Simulation summary

## CuFe4Au3O12 (space group Im-3, No. 204)
DFT-r2SCAN results
net magnetic moment μ: 0.0 μB/atom

## Ni5CuB4 (space group C2/m)
DFT-PBE results
net magnetic moment μ: 0.0 μB/atom

## RbVF3 (space group Pm-3m)
DFT-r2SCAN results
net magnetic moment μ: 0.0 μB/atom

## Ga2AlS3Cl3 (space group Pc, No. 7)
DFT-PBE results
net magnetic moment μ: 0.0 μB/atom

## LiCaPb (space group P-6m2, No. 187)
DFT-r2SCAN results
net magnetic moment μ: 0.0 μB/atom

## BaCdOS (space group P63mc, No. 186)
DFT-r2SCAN results
net magnetic moment μ: 0.0 μB/atom

## Ca2Pd2In (space group C2/c)
DFT-r2SCAN results
net magnetic moment μ: 0.0 μB/atom

## KMoOF2 (space group P4/mmm)
DFT-r2SCAN results
net magnetic moment μ: 0.0 μB/atom

## V4GeB4C (space group R3m, No. 160)
DFT-r2SCAN results
net magnetic moment μ: 0.0 μB/atom

## r-TiAl2
DFT-r2SCAN results
net magnetic moment μ: 0.0 μB/atom

## Cu2TiGa (space group Fm-3m, No. 225)
DFT-r2SCAN results
net magnetic moment μ: 0.0 μB/atom

## β-LiPb (space group Pm-3m)
DFT-r2SCAN results
net magnetic moment μ: 0.0 μB/atom

## LiSnCl3 (space group P63, No. 173)
r²SCAN+rVV10 results
net magnetic moment μ: 0.0 μB/atom

## La2MnFeO6 (space group R-3, No. 148)
DFT-PBE results
net magnetic moment μ: 0.7 μB/atom

## Cs2VF6 (space group P-3m1, No. 164)
r²SCAN+rVV10 results
remark: the magnetic order is undecided
net magnetic moment μ: 0.1 μB/atom

## RbLuAgTe4 (space group P4/nmm, No. 129)
r²SCAN+rVV10 results
net magnetic moment μ: 0.0 μB/atom

## Ta6Ni16Si7 (space group Fm-3m)
DFT-r2SCAN results
net magnetic moment μ: 0.0 μB/atom

## PtB (space group P63/mmc, No. 194)
DFT-r2SCAN results
net magnetic moment μ: 0.0 μB/atom

## Ta2WOs (space group Fm-3m)
DFT-PBE results
net magnetic moment μ: 0.0 μB/atom

## Li3YAs2 (space group P-3m1)
DFT-PBE results
net magnetic moment μ: 0.0 μB/atom

## Ti4Ni3Cu (space group Pmm2, No. 25)
DFT-r2SCAN results
net magnetic moment μ: 0.0 μB/atom

## LiCaCrF6 (space group P-31c, No. 163)
DFT-r2SCAN results
remark: the magnetic order is undecided
net magnetic moment μ: 0.3 μB/atom

## Ba2Sr2Fe4O11 (space group P4/mmm, No. 123)
DFT-r2SCAN results
net magnetic moment μ: 0.0 μB/atom

## Pd3Se3SCl2 (space group Cm, No. 8)
r²SCAN+rVV10 results
net magnetic moment μ: 0.0 μB/atom

## PdF3 (space group R-3c, No. 167)
DFT-r2SCAN results
net magnetic moment μ: 0.2 μB/atom
measured: PdF3 (LiSbF6 type, R-3): saturation moment per atom = 0.225 μB (4.2 K, magnetization vs 1/H)

## WXe2Cl6 (space group Fm-3m, No. 225)
r²SCAN+rVV10 results
net magnetic moment μ: 0.0 μB/atom

## CrNiRh (space group Cmmm)
DFT-r2SCAN results
net magnetic moment μ: 0.0 μB/atom

## TiFe6Si3 (space group R3m)
DFT-r2SCAN results
remark: the magnetic order is undecided
net magnetic moment μ: 0.0 μB/atom

## Th2B2C3 (space group Pnnm)
DFT-r2SCAN results
net magnetic moment μ: 0.0 μB/atom

## YNi4As2 (space group P42/mnm, No. 136)
DFT-PBE results
net magnetic moment μ: 0.0 μB/atom

## BiB3S6 (space group R3, No. 146)
HSE06+D3 results
net magnetic moment μ: 0.0 μB/atom

## CsPt3Pb (space group Pmmn, No. 59)
DFT-r2SCAN results
net magnetic moment μ: 0.0 μB/atom